WPd2 [Immm]
functional: DFT (LDA)
bulk modulus B_0: 290 GPa

Al₂GaAs₂Sb [I-4m2]
functional: PET-MAD-S 1.6 (machine-learned potential)
bulk modulus B_0: 61 GPa